DFT (r2SCAN) predicts that the Pt6Cu5Al (010) surface in Cmmm (d_slab = 17.6 Å) has a work function Φ of 5.11 eV. rVV10 gives SbSeCl in P21/m an atomic volume of 28.9 Å³/atom. DFT (r2SCAN) gives the Pt3Ga (101) surface in I4/mcm (d_slab = 4.5 Å) (remark: doubtful: the cells may differ in a second way, such as a distortion that only some of them made, so their differences needn't come from the stated change) a separation of the closest pair of atoms of 2.527 Å. DFT (r2SCAN) predicts that the (100) surface of alpha-Sr2VO4 in I4/mmm (5.7 Å film) has a work function Φ of 2.37 eV.